Crystal, System, Method, Remark, Mean bond length of O bound to 3 cations (at the face with the lower vacuum level) [Å], Mean Bader charge of O bound to 3 cations (at the face with the lower vacuum level) [e]
a free-standing (111) film of 5 cation layers cut from non-polar orthorhombic (Pbcn) Hf0.5Zr0.5O2, "indexed on a 4.9 × 5.7 × 5.2 Å cell, Hf and Zr in alternate planes, with 2 × (O replaced by NH) on each face per 48 Å² cell", r2SCAN+rVV10, not checked against measurements; it may have no barrier to the lower form; sensitive to the arrangement of H; only metastable, 2.14, -1.36